DFT results

Formula; Space group; Theory; Magnon velocity from linear response [km/s]
monoclinic Re2SnO6; #12; r²SCAN linear response; 187.4
trigonal Mn2CaN2; #164; r²SCAN linear response; 48.2